Computed values

Task: estimate the PBEsol+DMFT result for B2 HfNi.
Answer: largest local d moment surviving at long times in the paramagnet 0.077 μ_B, largest instantaneous d-shell magnetic moment 1.056 μ_B and quasi-particle mass in units of the bare band mass 1.158

Q: What does PBEsol+DMFT give for Ag2Cu2O3 (space group I41/amd) (at 3 GPa)?
A: The largest local d moment surviving at long times in the paramagnet is 0.821 μ_B and the largest instantaneous d-shell magnetic moment is 0.936 μ_B.

Q: What does PBEsol+DMFT give for Mn2Pt3Al intermetallic (space group P4mm, no. 99)?
A: The largest local d moment surviving at long times in the paramagnet is 3.784 μ_B and the largest instantaneous d-shell magnetic moment is 3.909 μ_B.

Q: What does PBEsol+DMFT give for Ti2ZnGa intermetallic (space group P4/mmm, no. 123) ((001)-plane biaxial strain: +1.2%)?
A: The largest local d moment surviving at long times in the paramagnet is 0.335 μ_B, the largest instantaneous d-shell magnetic moment is 1.694 μ_B and the quasi-particle mass in units of the bare band mass is 1.371.